Computed values

Within harmonic transition-state theory on rev-vdW-DF2, the reaction CH2CC* → CHCC* + H* on Ru(0001) (remark: this method missed its lab check on barriers) is found to have a log10(k_f/s⁻¹) at 200 °C of 6.7, a log10(k_f/s⁻¹) at 300 °C of 7.8, a log10(k_f/s⁻¹) at 400 °C of 8.6 and a 300 °C reverse rate constant per site at unit coverages, log10(k/s⁻¹) of 6.8.
A Zn atom (neighbours O at 1.94, 1.97 and 2.03 Å; H at 1.67 Å; nearest metal Zn at 2.78 Å; 1.67 Å from the defect) at an O vacancy holding two H (charge +2; as one H on metal and a hydroxyl; the missing O was bonded to 4 Zn; nearest metals Zn at 2.0 Å, Zn at 2.3 Å, Zn at 2.3 Å, Zn at 2.3 Å and Zn at 3.5 Å) in amorphous In-Ga-Zn oxide (In:Ga:Zn = 1:1:4) was studied in LAK ΔSCF on r²SCAN geometries (remark: not checked against measurements; a learned potential made the glass; without the cell's charged background, about 0.2 eV higher per unit of positive charge), where its zinc 2p core-level binding energy minus its mean value in the film without defects equals 0.27 eV.
An oxygen–hydrogen defect pair (O_i–H_i) in IGZO (P2/m) (Ga and Zn ordered in rows, charge +1, C1 symmetry, local vibrational mode: the 4th highest of 4, a bend or wag of H across its bond to O) was studied in r²SCAN, where its fraction of the mode's kinetic energy localized on the defect's H atom equals 0.83, its fractional contribution to the kinetic energy of the mode from one oxygen atom located 0.99 Å from the defect hydrogen equals 0.06, its modal KE fraction (O neighbor, 1.45 Å from defect O) equals 0.05 and its fraction of the mode's kinetic energy localized on the defect's O atom equals 0.04.
a free pair of neutral tungsten and thallium atoms (lowest electronic state found, relative to the separate atoms) was studied in scalar-relativistic ωB97M-V (remark: not checked against measurements), where its interatomic potential energy U(r) at r = 1 Å equals 339.1 eV and its interatomic potential energy U(r) at r = 1.1 Å equals 216.1 eV.
Within RPBE//rev-vdW-DF2, Hf(MeCp)(NH2) adsorbed on Hf/N-terminated HfN(100) (remark: the same calculation in rev-vdW-DF2 missed its lab check; the program warned about an electronic state) is found to have a formation energy (reference phases: Hf(s), CH4(g), NH3(g), H2(g)) of 5.48 eV.
Within HSE06-D3(BJ)//r²SCAN+rVV10, the reaction O-H* + Zr(NEtMe)4 → O-Zr(NEtMe)3* + HNEtMe (first ligand exchange) on m-ZrO2(-111) surface hydroxylated with 4.5 bridge-bonded OH per nm² (1.33 nm² cell) (remark: not checked against measurements) is found to have a pre-reaction adsorption energy, negative when bound of -2.66 eV, a ΔE_rxn from the separated reactants to the separated products of -2.60 eV, a reaction energy from separated reactants to separated products, best site found of -3.57 eV, a reaction energy from separated reactants to adsorbed products, before desorption of -3.23 eV and an energy required to desorb the gaseous product of 0.62 eV.
Zr2Ni2Sn (P4/mbm) was studied in r²SCAN (remark: not checked against measurements; the lattice has imaginary phonons at 295 K in one or more functionals), where its ballistic conductance per unit area across the (001) plane equals 0.716 ×10¹⁵ S/m², its ballistic conductance per unit area across the (100) plane equals 0.281 ×10¹⁵ S/m², its ballistic conductance per unit area across the (110) plane equals 0.269 ×10¹⁵ S/m², its ballistic conductance per unit area across the (101) plane equals 0.656 ×10¹⁵ S/m², its ballistic conductance per unit area across the (111) plane equals 0.610 ×10¹⁵ S/m² and its ⟨G/A⟩ in the ballistic limit, averaged over all plane normals equals 0.450 ×10¹⁵ S/m².
Within ωB97M-V with measured sublimation enthalpies, the reaction 1/2 AlH3(N(CH3)3)(g) + 1/2 [IrCl3]2(g) → Ir(s) + 1/2 AlCl3(g) + 1/2 N(CH3)3(g) + 3/2 HCl(g) (remark: this method missed its lab check) is found to have a reaction enthalpy ΔH at T = 298 K of -3.99 eV.
the intermediate in the aqueous cleavage of the Sb-O bond of Sb(OH)2-OSb(OH)2 (a cluster model of the native oxide of a III-V compound of Sb) by H3PO4 (3 further explicit waters, etchant at 1 mol/L, associative path; at this point: adduct) was studied in B3LYP-D4/C-PCM, where its d(Sb–O) for the bond to the leaving group equals 2.513 Å.
Within harmonic transition-state theory on optB88-vdW//rev-vdW-DF2, the reaction Mo(N(CH3)2)3* → Mo(N(CH3)2)2* + N(CH3)2* on Mo(111) (remark: the same calculation in rev-vdW-DF2 missed its lab check on barriers) is found to have a log10(k_f/s⁻¹) at 200 °C of 12.2, a log10(k_f/s⁻¹) at 300 °C of 12.4, a log10(k_f/s⁻¹) at 400 °C of 12.4 and a 300 °C reverse rate constant per site at unit coverages, log10(k/s⁻¹) of 7.1.
Within r²SCAN, the recoil ejection of HfF from the surface of initially bare monoclinic HfO2(-111), then modified (O replaced by 2 F: 0.8 per nm²) (kick along the outward normal to the group HfF as a whole with ligands that it shared with its neighbours, which has 5 Hf-O, 1 Hf-F and 1 F-Hf bonds to the surface and whose Hf lies 1.23 Å below the highest atom, 1.31 nm² cell at 0 K) (remark: on a coarse k-mesh that may miss the band edges) is found to have a calculated E_g (slab, before recoil) of 4.59 eV.
wurtzite-type ZnO with Mg substituting 25% of the cations in c-axis-oriented columns (stress-free, Zn36Mg12O48 cell, lowest unconstrained path found for polarization reversal in 48 formula units) was studied in r²SCAN+rVV10, where its volume per cation site at the transition state equals 23.88 Å^3, its c/a ratio at the saddle point equals 1.590 and its calculated E_g (at the transition state) equals 1.80 eV.
N(CH3)2/HfSi(210) (Si termination, lattice parameters b < c < a) was studied in rev-vdW-DF2 (remark: this method missed its lab check), where its E_f [CH4(g)/NH3(g)/H2(g) reference] equals 0.99 eV.
Within a collision-limit estimate on ωB97M-V//PBE0-D3(BJ), the gas-phase reaction NiCl2(SMe2) → NiCl2 + Me2S (remark: not checked against measurements) is found to have a log10 k_∞ (s⁻¹), upper bound, 200 °C of 5.2, a log10 k_∞ (s⁻¹), upper bound, 300 °C of 7.2 and a log10 k_∞ (s⁻¹), upper bound, 400 °C of 8.6.
Within ωB97M-V/SMD//B3LYP-D4, the second intermediate in the aqueous cleavage of the Si-O bond of Si(OH)2F-OSi(OH)3 (a cluster model of SiO2) by water (helped by H2PO4⁻) (3 further explicit waters, etchant at 1 mol/L, associative path; at this point: adduct) is found to have a Wiberg bond order between the central Si and the leaving O of 0.53, an IAO charge on the central Si atom of 1.92 e and an IAO partial charge of the leaving oxygen atom of -1.03 e.
A magnesium–fluorine defect pair (Mg_In–F_O) in bixbyite indium(III) oxide (charge +1, spin 1/2, on the In site with 6 O at a mean 2.18 Å, about C1 symmetry, nucleus: In with 6 O at 2.12 to 2.29 Å, 2.29 Å from the atom with the most spin) was studied in PBEsol on HSE06 geometries (remark: the isotropic part lacks core polarization), where its Fermi contact hyperfine parameter a of ¹¹⁵In equals -61.0 MHz and its b(¹¹⁵In) (A∥ = a + 2b) equals -2.12 MHz.
Mo(CO)6 adsorbed on Si(100)-(2×1), with one H on each dimer atom (1.18 nm² cell, gas at 10 Pa) was studied in transition-state theory on r²SCAN+rVV10 (remark: not checked against measurements), where its base-10 logarithm of the equilibrium fractional coverage of the intact adsorbate at 250 °C, without reactions equals -9.6.
The reaction B-O + NH3 → B-NH2 + H-O of one molecule with one B-O bond in borosilicate glass with four B to 15 Si (modelled as Si30B8O72) (at one 1.37 Å bond picked for a low product, with the attacked B bonded to 3 O, and the leaving O to 2 B at an angle of 130° to the bond) was studied in r²SCAN+rVV10 (remark: not checked against measurements; the glass is a bond-switching model), where its ΔE(free molecule + empty glass → pre-reaction complex) equals -1.03 eV.
An O atom (bonded to 3 Ga; 2.85 Å from the defect) at an O vacancy holding one H (charge +1; as H on metal; the missing O was bonded to 3 Ga; nearest metals Ga at 1.9 Å, Ga at 2.1 Å, Ga at 2.3 Å, In at 3.0 Å and Ga at 3.4 Å) in indium gallium oxide (amorphous, 1 In per 5 Ga) was studied in r²SCAN (remark: not checked against measurements; a learned potential made the glass; without the cell's charged background, about 0.2 eV higher per unit of positive charge; with the core hole its sign may differ), where its O 1s XPS binding energy shift (initial-state approximation) referenced to the mean of all O sites in the defect-free film equals 0.25 eV and its initial-state ΔBE(O 1s) vs. the same atom without the defect equals -0.11 eV.
Within DD-RSH-CAM, sodium in an interstitial position in zircon (ZrSiO4) (remark: a lower state may be missing; the carriers may be the host's own; this method missed its lab check on levels) is found to have a zero-phonon transition energy for hole capture by the q = 0 defect of 6.54 eV, a structural relaxation energy after a defect of charge 0 captures a hole of 0.94 eV, a ⟨ħω⟩ (h⁺ capture, initial q = 0) of 90 meV, a S (Huang–Rhys, lower bound) for h⁺ capture at q = 0 of 10.4, a classical activation energy for non-radiative capture of a hole by the defect with charge 0 of 8.35 eV and a PL peak position for radiative hole capture by the 0 charge state of 5.60 eV.
the cyclo[CH2CH2CH2CHCH](a) → cyclo[CH2CH2CHCHCH](a) + H(a) step on a Mo3Si(110) slab with Si termination was studied in optB88-vdW//rev-vdW-DF2 (remark: not checked against measurements), where its reaction energy E_rxn, non-interacting separate adsorbates equals 0.32 eV.
CH2NH2 on Al/Ni-terminated NiAl(110) was studied in rev-vdW-DF2, where its minimum bond length from adsorbed-species carbon to surface nickel equals 2.02 Å, its minimum bond length from adsorbed-species nitrogen to surface aluminum equals 2.02 Å, its C–H bond length in the adsorbate equals 1.10 Å, its C–N bond length in the adsorbate equals 1.51 Å and its N–H bond length in the adsorbate equals 1.03 Å.
A C atom (in CH3O; bonded to 3 H and O) of reacted MeOH (split into CH3O (on Ga) and H (on N)) on pristine GaN (10-10) facet (coverage 1.01 per nm²) was studied in HSE06 ΔSCF on r²SCAN+rVV10 geometries (remark: its lab check passed, but had no case like this; other products may be lower), where its C 1s BE (vs. E_vac of the adsorbate-free surface, one-point calibration to experiment) equals 290.23 eV.
An Al atom (in C2H6Al; bonded to 2 C, and to O and F of the surface) of reacted AlMe3 (split into C2H6Al (on F and O) and CH3 (on Si)) on amorphous SiO2 surface at a coverage of 4.1 F atoms per nm² (coverage 0.69 per nm²) was studied in r²SCAN+rVV10 (remark: one small patch, and a learned potential made the glass; the surface is metastable, as it has a lower form; other products may be lower), where its d(Al–C) equals 1.94 Å, its d(Al–O_surf) equals 1.73 Å, its d(Al–F_surf) equals 2.09 Å and its vertical offset Δz from the highest non-H atom of the pre-adsorption surface equals 0.5 Å.